Computed values

crystal & space group & theory & result \\
\hline
GaMoO4F & P4/nmm & HSE12s & C13 64.73 GPa; C33 116.0 GPa; C44 41.37 GPa; Poisson's ratio (Voigt–Reuss–Hill average) 0.293; polycrystalline longitudinal elastic wave velocity v$_{l}$ 6.198 km/s; polycrystalline transverse sound velocity 3.353 km/s \\
Sc2InYN4 & P4mm & DFT (PBEsol) & C13 116.9 GPa; C33 284.1 GPa; C44 126.3 GPa; Poisson's ratio (Voigt–Reuss–Hill average) 0.230; polycrystalline longitudinal elastic wave velocity v$_{l}$ 7.649 km/s; polycrystalline transverse sound velocity 4.529 km/s \\
rhombohedral BrNa$_{2}$O$_{6}$Sc & R-3 & SOGGA & C13 77.70 GPa; C33 211.6 GPa; C44 69.82 GPa; Poisson's ratio (Voigt–Reuss–Hill average) 0.263; polycrystalline longitudinal elastic wave velocity v$_{l}$ 7.488 km/s; polycrystalline transverse sound velocity 4.245 km/s \\
ScRh2Ag & P4/mmm & DFT (PBEsol) & C13 149.6 GPa; C33 222.9 GPa; C44 97.10 GPa; unscreened plasma energy averaged over polarisation directions 4.916 eV; free-carrier plasma energy in the ab plane 5.170 eV; c-axis Drude plasma frequency 4.365 eV \\